Simulation summary

Al at the Σ3 (111)[1-10] symmetric tilt grain boundary of bcc W, one solute atom per 0.70 nm² by RPBE (remark: the same calculation in r2SCAN missed its lab check) => min E_seg vs. substitutional solute in bulk W (E_seg < 0: segregation favored) -0.33 eV